Calculated properties

With r2SCAN+rVV10, we obtain for orthorhombic La3BiTe2 (space group Cmmm, no. 65) a bulk modulus B of 58 GPa.

With r2SCAN+rVV10, we obtain for Ag2TeS3 (space group Cc) a net magnetization of 0.00 μB per atom.

Calculations on monoclinic Ca2Sn3O8 (space group C2/m, no. 12) with HSE06 with spin-orbit coupling where it matters, over all directions yield a m_e* of 0.38 mₑ.

With DFT (r2SCAN), we obtain for orthorhombic LiCaSb (space group Pnma, no. 62) a bulk modulus B of 38 GPa.

With DFT (r2SCAN), we obtain for δ-SrSiO3 a mass density of 3.84 g/cc, an E_compound − E_competing phases of 16 meV atom⁻¹ and a cohesive energy E_c of 6.23 eV atom⁻¹. As measured, SrSiO3 (monoclinic, C2/c) has a density of 3.65 g/cm³.

Calculations on a neutral O-site vacancy in β-Zr2O(PO4)2 with DFT (r2SCAN) yield a net moment change per monovacancy (ΔM_vac) of 0.00 Bohr magnetons.

With DFT (r2SCAN), we obtain for monoclinic La2MgIrO6 (space group P21/c, no. 14) a volume of 12.4 Å³/atom.

With hybrid DFT (HSE06), we obtain for triclinic Bi4Nb2O11 (space group P-1, no. 2) a theoretical minimum direct band gap of 3.52 eV.

Calculations on MoGa15Si8Te8 (space group C2) with r2SCAN+rVV10 yield a volume of 25.5 Å³/atom.

With r2SCAN+U, we obtain for tetragonal Gd2Mo3O12 (remark: the magnetic order is undecided) a largest atom-resolved magnetic moment of 6.86 Bohr magnetons, a J_s of 0.00 T and a FM stabilisation energy against the most favourable competing order of 0.0 meV per magnetic atom.

Calculations on rhombohedral SrZn(CO3)2 (space group R-3, no. 148) (start: r²SCAN) with GW (G0W0@r2SCAN) yield a theoretical E_g of 7.50 eV.

Calculations on rhombohedral Ba2PdAl (space group R3m, no. 160) with r2SCAN+rVV10 (remark: the magnetic order is undecided) yield a largest atom-resolved magnetic moment of 0.07 Bohr magnetons, a J_s of 0.06 T and an unsigned degree of spin polarisation at E_F of 36 %.